Simulation summary

crystal & symmetry & case & theory & result \\
\hline
WMoSiGe3 & Cm & +1% uniaxial strain along [100] & DFT-PBEsol & lowest optical phonon at the zone centre (negative if imaginary) 124.5 cm⁻¹ \\
ordered Mg$_{0.4}$Cd$_{0.6}$S & Imm2 & (100)-plane biaxial strain: +2%, cell clamped out of plane & DFT-r2SCAN & lowest optical phonon at the zone centre (negative if imaginary) 45.37 cm⁻¹; mean electronic relative permittivity 4.700; long-wavelength refractive index (mean over directions) 2.168 \\
LuCuO$_{2}$ & P6$_{3}$/mmc & - & SevenNet-l3i5 (machine-learned potential) & lowest optical phonon at the zone centre (negative if imaginary) 27.53 cm⁻¹ \\
KAgTe & P-6m2 & - & DFT (LDA) & lowest optical phonon at the zone centre (negative if imaginary) 59.85 cm⁻¹ \\